DFT results

Calculations on PrMn4Al8 [I4/mmm, No. 139] with PBEsol+DMFT at 600 K with a fixed double counting (remark: 4f levels left out; 4f moments left out) yield a DMFT magnetic-ion character of the band-edge states (lesser of the two edge values, 0 if there is no gap or a broad band defines it) of 0.00 % and a mean long-time local moment on manganese in dynamical mean-field theory of 2.16 μB.
With r2SCAN+DMFT at 600 K with a fixed double counting, we obtain for L10 FePd [P4/mmm, No. 123] a DMFT magnetic-ion character of the band-edge states (lesser of the two edge values, 0 if there is no gap or a broad band defines it) of 0.00 % and a mean long-time local moment on iron in dynamical mean-field theory of 2.71 μB.